Simulation summary

* PrGeSi (I41md): r2SCAN avg. imaginary dielectric constant from band-to-band transitions (800–2500 nm) 40.4, average C_abs/V of a small sphere in water (λ = 700–1350 nm) 4.0 μm² per μm³, average C_abs/V of a small sphere in water (λ = 400–700 nm) 16.9 μm² per μm³
* Sn2Sc6O (P-3m1, no. 164): r2SCAN avg. imaginary dielectric constant from band-to-band transitions (800–2500 nm) 20.9, average C_abs/V of a small sphere in water (λ = 700–1350 nm) 7.0 μm² per μm³, average C_abs/V of a small sphere in water (λ = 400–700 nm) 16.4 μm² per μm³
* Al8Sr3 (Immm, no. 71): r2SCAN avg. imaginary dielectric constant from band-to-band transitions (800–2500 nm) 21.9, average C_abs/V of a small sphere in water (λ = 700–1350 nm) 5.9 μm² per μm³, average C_abs/V of a small sphere in water (λ = 400–700 nm) 14.0 μm² per μm³
* Cr2Nb2C3 (C2/m, no. 12): r2SCAN avg. imaginary dielectric constant from band-to-band transitions (800–2500 nm) 40.6, average C_abs/V of a small sphere in water (λ = 700–1350 nm) 4.5 μm² per μm³, average C_abs/V of a small sphere in water (λ = 400–700 nm) 12.3 μm² per μm³
* full-Heusler SnMnRh2: r2SCAN avg. imaginary dielectric constant from band-to-band transitions (800–2500 nm) 18.5, average C_abs/V of a small sphere in water (λ = 700–1350 nm) 7.8 μm² per μm³, average C_abs/V of a small sphere in water (λ = 400–700 nm) 15.6 μm² per μm³
* Fe5CoGa2 (Pbam): r2SCAN avg. imaginary dielectric constant from band-to-band transitions (800–2500 nm) 47.4, average C_abs/V of a small sphere in water (λ = 700–1350 nm) 3.6 μm² per μm³, average C_abs/V of a small sphere in water (λ = 400–700 nm) 15.7 μm² per μm³
* CuYSb2 (P4/nmm, no. 129): r2SCAN avg. imaginary dielectric constant from band-to-band transitions (800–2500 nm) 17.1, average C_abs/V of a small sphere in water (λ = 700–1350 nm) 6.0 μm² per μm³, average C_abs/V of a small sphere in water (λ = 400–700 nm) 13.0 μm² per μm³
* Pt7Cu5 (Pmm2): r2SCAN avg. imaginary dielectric constant from band-to-band transitions (800–2500 nm) 59.9, average C_abs/V of a small sphere in water (λ = 700–1350 nm) 2.7 μm² per μm³, average C_abs/V of a small sphere in water (λ = 400–700 nm) 16.3 μm² per μm³
* Sc4As3S (Cmmm, no. 65): r2SCAN avg. imaginary dielectric constant from band-to-band transitions (800–2500 nm) 3.97, average C_abs/V of a small sphere in water (λ = 700–1350 nm) 8.5 μm² per μm³, average C_abs/V of a small sphere in water (λ = 400–700 nm) 12.2 μm² per μm³
* Cu4Er3Ge4 (Immm, no. 71): r2SCAN avg. imaginary dielectric constant from band-to-band transitions (800–2500 nm) 18.4, average C_abs/V of a small sphere in water (λ = 700–1350 nm) 5.2 μm² per μm³, average C_abs/V of a small sphere in water (λ = 400–700 nm) 11.4 μm² per μm³
* CrB-type molybdenum monoboride: r2SCAN avg. imaginary dielectric constant from band-to-band transitions (800–2500 nm) 37.3, average C_abs/V of a small sphere in water (λ = 700–1350 nm) 3.5 μm² per μm³, average C_abs/V of a small sphere in water (λ = 400–700 nm) 16.3 μm² per μm³
* Pt2LaCaP2 (P-3m1, no. 164): r2SCAN avg. imaginary dielectric constant from band-to-band transitions (800–2500 nm) 21.8, average C_abs/V of a small sphere in water (λ = 700–1350 nm) 6.6 μm² per μm³, average C_abs/V of a small sphere in water (λ = 400–700 nm) 19.3 μm² per μm³